First-principles data

r²SCAN+rVV10 predicts that P63/mmc Ti2AlN(0001) on R-3m CaCN2(01-12) has a shortest distance across of 2.10 Å and an interface dipole of 2.68 eV. r²SCAN+rVV10 gives the Cu (110) (Fm$\bar{3}$m)/HfO$_2$ (110) (Fm$\bar{3}$m) interface a shortest distance across of 1.98 Å and an interface dipole of 1.68 eV. r²SCAN+rVV10 gives Pb(111) on SnO2(100) (rutile structure) a spacing of 2.30 Å. r²SCAN with HSE06 band edges gives crystalline Os$_3$Pt deposited on a-HfSiO$_4$, with 2 O/nm² at the interface (remark: a learned potential made the glass; doubtful) a hole barrier of 3.394 eV. r²SCAN+rVV10 predicts that R3m Sb2TeSe2(0001) on R-3c Ga2O3(0001) has a work of separation of 0.42 J/m², a shortest distance across of 2.91 Å and an interface dipole of -0.94 eV. r²SCAN+rVV10 predicts that the CaNb$_2$O$_6$ (010) (Pbcn)/ZrO$_2$ (001) (P4$_2$/nmc) interface has a work of separation of 2.38 J/m², a shortest distance across of 2.08 Å and an interface dipole of -0.79 eV. r²SCAN+rVV10 gives the Fe (110) (Im$\bar{3}$m)/K$_3$AuO (110) (Pm$\bar{3}$m) interface (remark: this method failed a lab check: work of separation) a work of separation of 0.54 J/m². r²SCAN+rVV10 predicts that Al3Sc(111) on Ni2B(101) (CuAl2 structure) (remark: this method failed its lab check) has a work of separation of 3.83 J/m², a work of adhesion (at most twice the metal's surface energy) of 3.00 J/m² and a contact angle of 0 degrees. r²SCAN with HSE06 band edges gives a MoIr/GaSb (001) Schottky junction (remark: this method failed its lab check) an electron barrier of 0.43 eV and a hole barrier of 0.11 eV. r²SCAN+rVV10 gives the NbN (10$\bar{1}$1) (P$\bar{6}$m2)/Y$_2$MoO$_6$ (110) (C2/c) interface a shortest distance across of 2.02 Å and an interface dipole of -1.10 eV. r²SCAN with HSE06 band edges predicts that a NiSb/Ge (111) Schottky junction (remark: this method failed its lab check) has an electron barrier of 0.63 eV and a hole barrier of 0.03 eV. r²SCAN+rVV10 with HSE06 band edges gives the PtSe$_2$ (0001) (P$\bar{3}$m1)/InGaAs$_2$ (100) (P$\bar{4}$m2) [zincblende (110)] interface (remark: this method failed a lab check: a barrier's change between two metals on one substrate) an electron barrier of 0.34 eV and a hole barrier of 0.22 eV. HSE06 predicts that Ge_Si substitutional impurity at the CoSi$_2$(001)∥Si(001) interface, sevenfold-coordinated variant (1.69×10¹⁴ cm⁻²) (remark: the contact is strongly strained; an idealized interface; the same calculation in r2SCAN failed its lab check) has a segregation energy (from the interior of Si) of -0.03 eV, a segregation energy (from the interior of CoSi2) of -0.62 eV and a partition energy (inside CoSi2 less inside Si) of 0.59 eV. r2SCAN predicts that ReSi deposited on a-Al$_2$O$_3$ (remark: a learned potential made the glass) has a work function of the parted electrode of 4.733 eV and a unrelaxed work of separation of 1.358 J/m². r²SCAN+rVV10 gives the BP (110) (F$\bar{4}$3m)/ZnSnO$_3$ (11$\bar{2}$0) (R3c) interface a work of separation of 2.84 J/m², a shortest distance across of 1.45 Å and an interface dipole of -0.03 eV. r²SCAN+rVV10 with HSE06 band edges gives Pnma Ni3B(011) on I4/mcm Ba3SiO5(112) (remark: this method failed a lab check: a barrier's change between two metals on one substrate) an electron barrier of 3.73 eV and a hole barrier of 1.21 eV. r²SCAN+rVV10 with HSE06 band edges gives a La$_2$SiO$_5$ (100) (P2$_1$/c)/Mg$_2$Ge (111) (Fm$\bar{3}$m) heterostructure a valence offset (film less substrate) of -4.27 eV and a conduction offset (film less substrate) of 1.55 eV. HSE06 + SOC predicts that Si0.6875Ge0.3125/Ge on Si0.25Ge0.75(001) has an electron barrier from the first layer into the second of 0.476 eV, a hole barrier from the first layer into the second of -0.503 eV, a calculated first layer's gap of 0.730 eV and a calculated second layer's gap of 0.704 eV. r²SCAN+rVV10 with HSE06 band edges predicts that the Lu (10$\bar{1}$0) (P6$_3$/mmc)/Sn$_2$S$_3$ (001) (Pnma) interface (remark: this method failed a lab check: a barrier's change between two metals on one substrate) has an electron barrier of 0.10 eV and a hole barrier of 1.12 eV. HSE06 predicts that F-43m InSb(100) on I-42d ZnSnSb2(100), fit 3 (remark: not checked against measurements) has a valence offset (film less substrate) of -0.12 eV and a conduction offset (film less substrate) of -0.40 eV. r²SCAN+rVV10 predicts that the GeTe (100) (Fm$\bar{3}$m)/PdSe$_2$ (001) (Pbca) interface has a work of separation of 0.53 J/m², a shortest distance across of 2.96 Å and an interface dipole of -0.53 eV. r²SCAN+rVV10 with HSE06 band edges gives Rh(111) on CaZrO3(001) (orthorhombic perovskite structure) an electron barrier of 2.21 eV. r²SCAN+rVV10 gives R32 Ni3Se2(01-12) on R-3m SrZrN2(10-14) a shortest distance across of 2.89 Å and an interface dipole of 1.72 eV. r²SCAN+rVV10 predicts that the CaMgC$_2$O$_6$ (10$\bar{1}$4) (R$\bar{3}$)/MgWO$_4$ (110) (P2/c) interface has a work of separation of 1.14 J/m², a shortest distance across of 2.05 Å and an interface dipole of -0.47 eV. HSE06 + SOC predicts that the Ga$_{0.0625}$Al$_{0.9375}$As/Zn$_{0.625}$Cd$_{0.375}$S$_{0.5625}$Se$_{0.4375}$ heterojunction grown on GaAs(110) has a hole barrier from the first layer into the second of 0.793 eV, a calculated first layer's gap of 1.964 eV and a calculated second layer's gap of 2.267 eV. r²SCAN+rVV10 gives a film of Sn (100) on B-terminated ReB$_2$ (0001) a work of separation of 1.00 J/m², a work of adhesion (at most twice the metal's surface energy) of 1.00 J/m², a contact angle of 47 degrees and a spacing of 2.41 Å. r²SCAN+rVV10 gives the ZrSiS (001) (P4/nmm)/TiAlN$_2$ (001) (P4/mmm) [rock salt (100)] interface a work of separation of 1.34 J/m², a shortest distance across of 2.51 Å and a contact potential of 3.12 eV. r2SCAN gives a ScSi/InAlAs$_2$ (110) Schottky junction an interface energy of 0.30 J/m². r²SCAN+rVV10 gives the Zr (10$\bar{1}$1) (P6$_3$/mmc)/Ag$_3$Sn (001) (Pmmn) interface a work of separation of 2.90 J/m², a shortest distance across of 2.94 Å and a contact potential of -0.47 eV. r²SCAN+rVV10 with HSE06 band edges gives the NbAs (101) (I4$_1$md)/HfSe$_2$ (0001) (P$\bar{3}$m1) interface (remark: this method failed a lab check: a barrier's change between two metals on one substrate) an electron barrier of 0.18 eV and a hole barrier of 0.82 eV. HSE06 predicts that an InGaAs$_2$ (112) (P$\bar{4}$m2) [zincblende (110)]/InGaP$_2$ (112) (P$\bar{4}$m2) [zincblende (110)] heterostructure, lattice match 2 (remark: not checked against measurements) has a valence offset (film less substrate) of 0.48 eV and a conduction offset (film less substrate) of -0.73 eV. r²SCAN+rVV10 with HSE06 band edges predicts that 1L-InSe contacted by Ag (100) (remark: this method failed a lab check: a barrier's change between two contacts, against spectra) has an electron barrier of 0.099 eV and a hole barrier of 2.313 eV.